formula	space group	system	functional	remark	result
amorphous In-Zn-O with In:Zn = 1:5	-	O atom (bonded to 1 In and 3 Zn; 3.55 Å from the defect) at an O vacancy holding one H (charge +1; as H on metal; the missing O was bonded to 2 In and 1 Zn; nearest metals Zn at 2.0 Å, In at 2.1 Å, In at 2.5 Å, Zn at 2.8 Å and Zn at 3.2 Å)	HSE06 on r²SCAN geometries	such values missed their lab check; a learned potential made the glass	C_Q (e²qQ/h) of ¹⁷O 1.16 MHz
O vacancy near the amorphous Al2O3/β-Ga2O3(-201) interface	-	3.7 Å into the amorphous Al2O3 from interface 1, at a site bonded to 3 Al, Fermi level at the VBM of β-Ga2O3, against O2 molecules	HSE	one site in one model; not checked against measurements	defect formation energy in charge state +1 2.63 eV; defect formation energy in charge state 0 6.71 eV
cubic Y2O3	Ia-3	Si on Y's site next to Si on Y's site, charge +2, C1 symmetry, local vibrational mode: the 3rd highest of 8	PBEsol at r²SCAN's lattice	its lab check passed, but had no case like this	harmonic wavenumber 758 cm⁻¹
short-circuited W(110)/Hf0.5Zr0.5O2(001)/W(110) capacitor with a polar Pca2_1 film	-	8 cation planes thick, ordered alloy, bcc W strained to fit the film, single domain, polarization counted from cubic fluorite, with Ge in place of all the outermost cations at its top interface	RPBE on r²SCAN+rVV10 geometries	not checked against measurements; an interface reacted; such voltages were far off in lab checks, mostly with the wrong sign	(φ_n^top − φ_n^bottom)/e at zero displacement field 0.29 V